{"formula": "Y2Sc3", "sg": "I4/mmm", "xc": "DFT (r2SCAN)", "electrons per atom (filled shells, Y 4d)": 2.1, "band centre from the Fermi level (filled shells, Y 4d) [eV]": -0.92, "electrons per atom (filled shells, Sc 3d)": 1.8, "band centre from the Fermi level (filled shells, Sc 3d) [eV]": -0.82}
{"formula": "BaAl₄Sb₂O₁₂", "sg": "I4/m", "xc": "DFT (r2SCAN)", "electrons per atom (filled shells, Ba 5p)": 5.9, "band centre from the valence band top (filled shells, Ba 5p) [eV]": -10.50, "electrons per atom (filled shells, Al 3p)": 0.7, "band centre from the valence band top (filled shells, Al 3p) [eV]": -3.69, "electrons per atom (filled shells, Sb 5s)": 0.7, "band centre from the valence band top (filled shells, Sb 5s) [eV]": -7.94}